- NiMgV2O7 (space group No. 14), random solid solution: r2SCAN+U average nearest-neighbor distance d(Ni–O) 2.06 Å, average nearest-neighbor distance d(Mg–O) 2.08 Å